Simulation summary

Crystal	Symmetry	System	Method	Result
ordered Mg0.75Cd0.25Te	P-43m, No. 215	Pt substitutional on Mg (PtMg), an ordered alloy	DD-RSH-CAM	emission width at 300 K (hole capture at charge -1) 0.31 eV
ordered In0.25Al0.75P	P-43m, No. 215	Nb substitutional on Al (NbAl), an ordered alloy	DD-RSH-CAM	emission width at 300 K (electron capture at charge +1) 0.25 eV